DFT results

Formula  Case  Method  Remark  Mean initial-state O 1s binding-energy shift (relative to the same atoms without the defect) [eV]
low-density amorphous InGaZnO<sub>4</sub> (5.53 g/cm³)  10 O atoms (those within 4 Å of the defect) at interstitial H (charge -1; as H on metal; nearest metals Ga at 1.5 Å, Ga at 2.5 Å, Zn at 2.8 Å, Ga at 3.3 Å and Ga at 3.4 Å)  r2SCAN meta-GGA  not checked against measurements; a learned potential made the glass; usually not the lowest form at this charge; includes a lasting rearrangement of the glass; without the cell's charged background, about 0.2 eV higher per unit of positive charge  -0.05